DFT results

Zn2RbAsTe [#107] by HSE06 => theoretical Eg 1.60 eV
Rb2MgSnCl6 [P21] by r²SCAN+rVV10 => volume 28.3 A^3/atom
Ta2InS4 [#156] by r²SCAN+rVV10 => plasma frequency maximized over polarization directions 4.44 eV, range of the plasma energy ħω_p over all directions (highest minus lowest) 2.52 eV
Na5SbF4 [#164] by r²SCAN+rVV10 => volume 14.7 A^3/atom
KSiBO4 [F-43m], temperature: 300 by PET-MAD, anharmonic (SCPH), at 300 K, on a structure that the potential relaxed and DFT didn't => V(300 K) from SCPH with an ML potential 12.66 A^3/atom
half-Heusler RuZrSb, compare: mixture by RPBE => RPBE equilibrium volume 21.64 A^3/atom, E_form (GGA-RPBE) -0.549 eV atom⁻¹
TlCuZnS2 [I-4m2] by r²SCAN+rVV10 => net magnetization 0.00 μ_B/atom
LiTm2PS2 [R3m], temperature: 300 by Boltzmann equation in PET-OMat, on a structure that the potential relaxed and DFT didn't => mean phonon thermal conductivity κph at 300 K from the Peierls-Boltzmann equation with a learned interatomic potential 5.12 W/(m·K), lattice contribution to the thermal conductivity at 300 K, maximum over all directions (Boltzmann transport, machine-learnt potential) 6.97 W/(m·K), smallest principal value of the MLIP-based BTE lattice thermal conductivity tensor at 300 K 1.43 W/(m·K), ratio of maximum to minimum directional lattice thermal conductivity at 300 K from the Boltzmann transport equation with a machine learning interatomic potential 4.86, average isotopically pure lattice thermal conductivity at 300 K (BTE, machine-learning potential) 5.14 W/(m·K)
K3SbSe4 [#217] by r²SCAN+rVV10 (remark: without LO-TO splitting) => highest phonon wavenumber at q = 0 (without LO–TO splitting) 241 cm^-1
KCaI3 [R-3c] by r²SCAN+rVV10 => density 3.60 g/cc, formation energy ΔEcp relative to the most competing phases 49 meV atom⁻¹, cohesive energy (E_coh) 3.25 eV atom⁻¹; vs experimental value: KCaI3 (Cmcm): density 3.81 g/cm³
SrNaP [#189] by r²SCAN+rVV10 => electron Fröhlich coupling constant α 1.05, Fröhlich polaron binding energy for electrons 34.8 meV, Fröhlich coupling constant for holes 1.29, hole Fröhlich polaron binding energy E_pol 42.6 meV, average energy of the polar LO modes 33 meV, static dielectric constant used in the polaron calculation 15.3
spinel Ga2CdO4 [#227] by r2SCAN => density 6.57 g/cc, formation energy ΔEcp relative to the most competing phases -12 meV atom⁻¹, cohesive energy (E_coh) 4.45 eV atom⁻¹; vs experimental value: density 6.62 g/cm³ (spinel, X-ray density)
NbTiLaO6 [#33] by r²SCANh => theoretical smallest valence-to-conduction band separation at the same k-point 4.24 eV, density 5.54 g/cc
Al2Ni3Si4 [#164] by r2SCAN => ΔHf -0.49 eV atom⁻¹
RhNa2H3 [#71] by r2SCAN => ΔHf -0.29 eV atom⁻¹
ZrScP [#62] by PBEsol => volume 17.6 A^3/atom